Simulation summary

Within r2SCAN meta-GGA, NiCo2Fe5 (P4/mmm) is found to have a net moment of 2.32 μB per atom.